DFT results

Q: What does DFT-PBEsol give for a neutral N-on-C antisite in Ti2TaC2N in P-3m1 (24-atom cell, from the pure elements)?
A: The formation energy is -1.5 eV.

Q: What does r2SCAN+D3(BJ) give for a neutral Se vacancy defect (Vac_Se) (site 8 of 8) in trigonal Pt5Se8Te2 in P3m1, #156 (45-atom simulation cell, with respect to the elemental phases) (remark: doubtful)?
A: The formation energy is 1.9 eV.

Task: estimate the DFT-r2SCAN result for a neutral As vacancy defect (Vac_As) (site 8 of 8) in monoclinic In5Al3As8 in Pm, #6 (32-atom simulation cell, with respect to the elemental phases).
Answer: formation energy 3.2 eV

Task: estimate the WC result for a neutral Ir vacancy defect (Vac_Ir) in monoclinic IrAsTe in P2_1/c, #14 (24-atom simulation cell, with respect to the elemental phases) (remark: doubtful: it includes the strain energy of another functional's geometry).
Answer: formation energy 3.1 eV

Q: What does DFT-HSE06 give for a neutral Rh vacancy defect (Vac_Rh) in tetragonal Sr2Rh2GeSi in P4mm, #99 (24-atom simulation cell, with respect to the elemental phases) (remark: doubtful: it includes the strain energy of another functional's geometry)?
A: The formation energy is 3.0 eV.

Task: estimate the PET-OMat-S (machine-learned potential) result for a neutral Pd vacancy defect (Vac_Pd) (12-fold site) in tetragonal MnPd5Bi in P4/mmm, #123 (28-atom simulation cell, with respect to the elemental phases).
Answer: formation energy 1.5 eV

Q: What does DFT-PBEsol give for a neutral In vacancy defect (Vac_In) in triclinic La3InSn3 in P-1, #2 (28-atom simulation cell, with respect to the elemental phases)?
A: The formation energy is 1.1 eV.

Q: What does SevenNet-0 (machine-learned potential) give for a neutral O vacancy (next to 2 Ti) in Sr4TaTi3O12 in Im-3m (40-atom cell, from the pure elements)?
A: The formation energy is 5.7 eV.

Q: What does AM05 give for a neutral Zn-on-Ti antisite defect (Zn_Ti) in tetragonal HfTiZnGa in I-4m2, #119 (32-atom simulation cell, with respect to the elemental phases) (remark: doubtful: it includes the strain energy of another functional's geometry)?
A: The formation energy is 0.6 eV.

Task: estimate the SOGGA11 result for the neutral O self-interstitial (O_i) in rhombohedral BaNiSe2O8 in R-3, #148 (36-atom simulation cell, with respect to the elemental phases) (remark: doubtful: it includes the strain energy of another functional's geometry).
Answer: formation energy 3.2 eV

Task: estimate the HSE06+D3(BJ) result for a neutral S interstitial in TaNbMo2S8 in Pmm2 (24-atom cell, from the pure elements) (remark: doubtful: it includes the strain energy of another functional's geometry).
Answer: formation energy 1.2 eV

Task: estimate the DFT (LDA) result for a neutral Y-on-Ba antisite defect (Y_Ba) (site 1 of 2) in trigonal Ba3YSb2O9 in P-3m1, #164 (30-atom simulation cell, with respect to the elemental phases) (remark: doubtful: it includes the strain energy of another functional's geometry).
Answer: formation energy 2.0 eV

Q: What does DFT-r2SCAN give for a neutral Nb-on-Mo antisite defect (Nb_Mo) (site 3 of 3) in tetragonal TaNbMo6 in P4/mmm, #123 (32-atom simulation cell, with respect to the elemental phases)?
A: The formation energy is 0.1 eV.

Q: What does PET-OMat-S+D3(BJ) (machine-learned potential) give for a neutral Se vacancy (site 1 of 5) in Sb2SnSe5 in P1 (32-atom cell, from the pure elements)?
A: The formation energy is 1.1 eV.

Task: estimate the SevenNet-0 (machine-learned potential) result for a neutral Cl vacancy (site 1 of 2) in Na2LiTlCl6 in R3 (40-atom cell, from the pure elements).
Answer: formation energy 0.7 eV

Q: What does MACE-MPA-0 (machine-learned potential) give for a neutral I vacancy defect (Vac_I) (site 2 of 3) in triclinic CuI3 in P-1, #2 (Cu-rich case, periodic cell with 32 atoms) (remark: doubtful: it relaxed to a cell whose proportions differ from the given one's by over 8%)?
A: The formation energy is -0.1 eV.

Q: What does AM05 give for a neutral In vacancy (site 1 of 3) in In2GaP3 in Pmm2 (24-atom cell, from the pure elements) (remark: doubtful: it includes the strain energy of another functional's geometry)?
A: The formation energy is 4.0 eV.

Task: estimate the optPBE-vdW result for a neutral Pd-on-Cu antisite defect (Pd_Cu) in orthorhombic Hf4PdCu in Cmmm, #65 (36-atom simulation cell, with respect to the elemental phases) (remark: doubtful: it includes the strain energy of another functional's geometry).
Answer: formation energy -1.0 eV

Task: estimate the DFT-PBEsol result for the neutral C interstitial (C_i) in hexagonal Mg14NiSn in P-6m2, #187 (32-atom simulation cell, with respect to the elemental phases) (remark: doubtful: the cells may differ in a second way, such as a distortion that only some of them made, so their differences needn't come from the stated change).
Answer: formation energy 1.0 eV

Task: estimate the DFT-HSE06 result for a neutral Ti-on-Cu antisite defect (Ti_Cu) (site 2 of 2) in tetragonal Ti5Cu3 in P4/mmm, #123 (Cu-rich case, periodic cell with 32 atoms) (remark: doubtful: it includes the strain energy of another functional's geometry).
Answer: formation energy 0.9 eV

Q: What does DFT-HSE06 give for a neutral S vacancy defect (Vac_S) (site 5 of 7) in monoclinic Mg3Pb5S7Se in Cm, #8 (48-atom simulation cell, with respect to the elemental phases) (remark: doubtful: it includes the strain energy of another functional's geometry)?
A: The formation energy is 3.5 eV.

Task: estimate the r2SCAN+D3(BJ) result for a neutral Ag vacancy defect (Vac_Ag) (site 2 of 3) in tetragonal Ag6Cu in I4/mmm, #139 (Cu-rich case, periodic cell with 35 atoms).
Answer: formation energy 1.1 eV

Task: estimate the SG4 result for a neutral Ag vacancy defect (Vac_Ag) in tetragonal AgCuAl3 in I4mm, #107 (45-atom simulation cell, with respect to the elemental phases) (remark: doubtful: it includes the strain energy of another functional's geometry).
Answer: formation energy 0.7 eV

Task: estimate the DFT-PBEsol result for a neutral C interstitial in IrPd3Ni4Si8 in Cm (32-atom cell, from the pure elements).
Answer: formation energy 2.6 eV